Simulation summary

compound; case; functional; remark; transition-state destabilisation relative to the clean surface, both energies referenced to the gas (positive = less stable) [eV]
reaction MoH2Cp2* → MoH2(cyclo[CCHCHCHCH])(Cp)* + H* on Mo(110) precovered with 4.6 H per nm²; surface cell area 1.75 nm²; rev-vdW-DF2; "this method missed its lab check on clean surfaces' barriers; the clean surface's value is doubtful"; 0.11
reaction HCOOH* → HCO* + OH* on Ru(0001) precovered with 1.9 (EtCp) per nm²; surface cell area 1.59 nm²; RPBE//rev-vdW-DF2; the clean surface's cell may differ in width; 0.27
reaction Ir(EtCp)(cod)* → Ir(cyclo[C(CHCH3)CHCHCHCH])(cod)* + H* on Ir(111) precovered with 1.2 (EtCp) per nm²; 1.61 nm² cell, cod: 1,5-cyclooctadiene; rev-vdW-DF2; "this method missed its lab check on clean surfaces' barriers; the barrier may be too high, as the path starts above the reactants' lowest state; it binds differently on the clean surface"; 0.40
reaction AlCl* → Al* + Cl* on Al/Ni-terminated NiAl(110) precovered with 10.7 O per nm²; surface cell area 0.94 nm²; rev-vdW-DF2; "this method missed its lab check on clean surfaces' barriers; the surface itself rearranges; only an estimate, as no saddle converged; the clean surface's value is doubtful; the top lies below the separated reactants or products"; -1.53